First-principles data

Formula, Space group, Case, Theory, Result
hexagonal silver aluminum oxide (AgAlO2), P6_3/mmc, (0001)-plane biaxial strain: +2%, r2SCAN0, computed smallest direct gap 5.286 eV
rhombohedral BaCaPCl, R3m, -, GGA-PBEsol, bulk modulus B 34 GPa